Simulation summary

Q: What does rev-vdW-DF2 give for the reaction Ru(cymene)(tmm)* → Ru(CH2C(CH)CH2)(cymene)* + H* on Ru(0001) (cymene: p-cymene, tmm: trimethylenemethane) (remark: this method missed its lab check; the path may rise further; only an estimate, as no saddle converged)?
A: The activation barrier relative to the adsorbed reactant is 0.55 eV and the transition-state energy referenced to the vapor-phase reactant is -1.25 eV.

Q: What does rev-vdW-DF2 give for the decomposition of surface-bound MoCl4 to surface-bound MoCl3 and Cl on Mo(110) with 23.2 coadsorbed B atoms per nm² (supercell area of 1.12 nm²) (remark: this method missed its lab check on clean surfaces' barriers; an adsorbed state may be short-lived; the barrier may be too low, as DFT didn't follow the whole path)?
A: The activation barrier relative to the adsorbed reactant is 0.82 eV.